Computed values

When a neutral Pb vacancy defect (site 2 of 2) in monoclinic Mg2Pb3S5 in C2/m (40-atom host supercell, chemical potentials taken from the elemental phases) is calculated with AM05 (remark: doubtful: it includes the strain energy of another functional's geometry), the defect formation enthalpy ΔHf is 2.0 eV.
When a neutral Y vacancy in a sheet of YHBrI (36-atom cell, from the pure elements) is calculated with GGA-PBEsol, the defect formation enthalpy ΔHf is 9.3 eV.
We ran GGA-PBEsol on a neutral Sr vacancy defect in tetragonal SrCu3O4 in P4/mmm (32-atom host supercell, chemical potentials taken from the elemental phases) and found that its defect formation enthalpy ΔHf is 5.8 eV.
We ran r2SCAN-L on a neutral P vacancy defect in tetragonal TaPO5 in P4/nmm (28-atom host supercell, chemical potentials taken from the elemental phases) (remark: doubtful: it includes the strain energy of another functional's geometry) and found that its defect formation enthalpy ΔHf is 15.1 eV.
When a neutral Ge vacancy defect (site 4 of 6) in monoclinic Sn3Ge7Si2 in C2 (36-atom host supercell, chemical potentials taken from the elemental phases) is calculated with GGA-PBEsol, the defect formation enthalpy ΔHf is 0.8 eV.
We ran DFT-LDA on a neutral Pb vacancy defect (site 2 of 6) in monoclinic Pb2SSe in Cm (36-atom host supercell, chemical potentials taken from the elemental phases) (remark: doubtful: it includes the strain energy of another functional's geometry) and found that its defect formation enthalpy ΔHf is 2.5 eV.
When a neutral Cu vacancy defect in cubic Cu6NbO8 in Fm-3m (30-atom host supercell, chemical potentials taken from the elemental phases) is calculated with r²SCAN, the defect formation enthalpy ΔHf is -0.1 eV.
We ran r²SCAN on a neutral He interstitial in Ba5LaO6 in C2/m (36-atom cell, from the pure elements) and found that its defect formation enthalpy ΔHf is 1.0 eV.
We ran LAK on a neutral Ti vacancy defect (site 1 of 2) in orthorhombic Ti2VMo5N4 in Pmm2 (24-atom host supercell, chemical potentials taken from the elemental phases) (remark: doubtful: it includes the strain energy of another functional's geometry) and found that its defect formation enthalpy ΔHf is 3.2 eV.
When a neutral native O interstitial in tetragonal CdZnO2 in I-42d (32-atom host supercell, chemical potentials taken from the elemental phases) is calculated with r2SCAN+D3(BJ)-ATM, the defect formation enthalpy ΔHf is 1.6 eV.
We ran r2SCAN+SOC on a neutral Lu vacancy defect (3-fold site) in hexagonal Lu5Rh3 in P63/mcm (32-atom supercell, Rh-rich conditions) (remark: doubtful: it includes the strain energy of another functional's geometry) and found that its defect formation enthalpy ΔHf is 1.3 eV.
When a neutral Cl-on-In antisite in MgInCl3 in Pm-3m (40-atom cell, from the pure elements) is calculated with r²SCAN (remark: doubtful: the cell's symmetry or starting geometry may have kept it from a lower structure), the defect formation enthalpy ΔHf is 3.5 eV.
We ran MS0 on a neutral S vacancy defect (site 2 of 2) in tetragonal titanium disulfide in I4/m (36-atom supercell, S-rich conditions) (remark: doubtful: it includes the strain energy of another functional's geometry) and found that its defect formation enthalpy ΔHf is 2.2 eV.
We ran DFT-LDA on neutral Ge on the Si site (next to 1 Ge and 3 Sn) in monoclinic Sn2GeSi in Pm (24-atom host supercell, chemical potentials taken from the elemental phases) (remark: doubtful: it includes the strain energy of another functional's geometry) and found that its defect formation enthalpy ΔHf is -0.2 eV.
We ran optB88-vdW on a neutral Cd vacancy defect (site 4 of 4) in monoclinic Cd4S3Se in Pm (32-atom host supercell, chemical potentials taken from the elemental phases) (remark: doubtful: it includes the strain energy of another functional's geometry) and found that its defect formation enthalpy ΔHf is 3.6 eV.
When a neutral In vacancy defect (site 2 of 3) in rhombohedral ScIn3GaN5 in R3m (30-atom host supercell, chemical potentials taken from the elemental phases) is calculated with HSE (remark: doubtful: it includes the strain energy of another functional's geometry), the defect formation enthalpy ΔHf is 6.3 eV.
We ran r2SCAN+D3(BJ)-ATM on a neutral Ga vacancy defect (5-fold site) in tetragonal SrRhGa3 in I4mm (25-atom host supercell, chemical potentials taken from the elemental phases) and found that its defect formation enthalpy ΔHf is 1.7 eV.
When neutral Cu on the Ca site in orthorhombic Ca2CoCuN2 in Pmmm (24-atom host supercell, chemical potentials taken from the elemental phases) is calculated with r²SCAN, the defect formation enthalpy ΔHf is 4.0 eV.
We ran PET-OMat-S (machine-learned potential) on a neutral C vacancy defect (site 6 of 8) in monoclinic Zr3Ta5C8 in Cm (48-atom host supercell, chemical potentials taken from the elemental phases) and found that its defect formation enthalpy ΔHf is 0.8 eV.
We ran PET-OMAD-S (machine-learned potential) on a neutral Ge vacancy defect in tetragonal CaIr2Ge2 in I4/mmm (25-atom host supercell, chemical potentials taken from the elemental phases) and found that its defect formation enthalpy ΔHf is 2.9 eV.
When a neutral S vacancy defect (site 6 of 7) in monoclinic Nb2Mo2S7Se in Pm (24-atom host supercell, chemical potentials taken from the elemental phases) is calculated with r2SCAN+D3(BJ)-ATM, the defect formation enthalpy ΔHf is 3.2 eV.
When a neutral Rb vacancy defect in hexagonal RbVBr3 in P63/mmc (30-atom host supercell, chemical potentials taken from the elemental phases) is calculated with DFT-LDA, the defect formation enthalpy ΔHf is 2.2 eV.
We ran r²SCAN on a neutral Si vacancy in SnGe10Si in P3m1 (48-atom cell, from the pure elements) (remark: doubtful: a label or description may not fit the structure that was computed) and found that its defect formation enthalpy ΔHf is 2.3 eV.
We ran GGA-PBEsol on a neutral Na-on-Cd antisite in Na6CdGe2 in C2/m (36-atom cell, from the pure elements) and found that its defect formation enthalpy ΔHf is 0.7 eV.